Computed values

Compound & System & Method & Remark & In 3d XPS binding energy shift vs. the mean over In atoms in the defect-free film [eV] \\
\hline
amorphous InGaZnO4 (cooled at 3 K/ps) & In atom (neighbours O at 2.09, 2.12, 2.14, 2.19, 2.21 and 2.47 Å; nearest metal Zn at 2.80 Å), defect-free, quenched sample 6 & LAK ΔSCF on r2SCAN geometries & not checked against measurements; a learned potential made the glass & -0.27 \\